Simulation summary

r2SCAN linear response, mean field predicts that HTT NiLa<sub>2</sub>O<sub>4</sub> has a molecular-field Néel point from a linear-response calculation of 597 K.
r2SCAN+rVV10 gives tetragonal PdCsPO<sub>4</sub> (space group I4/mcm) a crystal density of 3.81 g cm⁻³, a signed distance to the hull of all other phases (positive above) of 89 meV atom⁻¹ and a cohesive energy per atom of 4.75 eV per atom.
r2SCAN meta-GGA predicts that orthorhombic CrLi<sub>4</sub>O<sub>4</sub> (space group Cmcm) (remark: the magnetic order is undecided) has a total magnetic moment per atom of 0.00 μB per atom.
r2SCAN+D4 predicts that triclinic NH<sub>2</sub>Se<sub>2</sub>Br<sub>2</sub> (space group P-1) has a calculated E<sub>g</sub>^dir of 2.11 eV.
r2SCAN+U predicts that monoclinic Mo<sub>3</sub>VO<sub>6</sub> (space group Pc) has a max. atomic moment of 1.69 Bohr magnetons, a net magnetization of 0.10 T and an energy of the lowest non-ferromagnetic order relative to the ferromagnetic state of -155 meV per magnetic atom.
r2SCAN meta-GGA gives rhombohedral Cu<sub>14</sub>Ni<sub>3</sub>Lu<sub>2</sub> (space group R-3m) a crystal density of 9.58 g cm⁻³, a signed distance to the hull of all other phases (positive above) of 13 meV atom⁻¹, a cohesive energy per atom of 4.19 eV per atom and a total DOS at the Fermi energy of 0.38 per eV per atom.
HSE06 hybrid DFT gives cubic HgCa<sub>2</sub>Ge (space group Fm-3m) a calculated E<sub>g</sub>^dir of 0.05 eV.
PBEsol+DMFT at 600 K, paramagnetic predicts that trigonal PdAs<sub>2</sub>O<sub>6</sub> (space group P-31m) has a maximum DMFT instantaneous local moment √⟨m_z²⟩ of 1.80 Bohr magnetons, a largest long-time local moment (z component, paramagnetic DMFT) of 1.7 Bohr magnetons and a calculated energy gap of the paramagnetic state from dynamical mean-field theory of 2.6 eV.